DFT results

Formula; Space group; System; Method; Electron conductivity effective mass (HSE06) [mₑ]
MoWSe4; Pm; carriers: electrons; a thermal average over PBEsol's bands (fitted to HSE06's, with spin-orbit coupling); 0.464
In2TeS2; I41md; carriers: electrons; a thermal average over PBEsol's bands (fitted to HSE06's, with spin-orbit coupling); 0.281
GaIn2N3; Cmc21; carriers: electrons; a thermal average over PBEsol's bands (fitted to HSE06's); 0.124